First-principles data

- isolated Hf⁰–Tl⁰ atom pair, lowest-lying state found, unrestricted orbitals: scalar-relativistic Hartree-Fock (remark: unlike r2SCAN's) net number of unpaired spins (0.7 Å apart) 5, net number of unpaired spins (0.8 Å apart) 5, net number of unpaired spins (0.9 Å apart) 5, net number of unpaired spins (1 Å apart) 5, net number of unpaired spins (1.6 Å apart) 5, net number of unpaired spins (1.8 Å apart) 3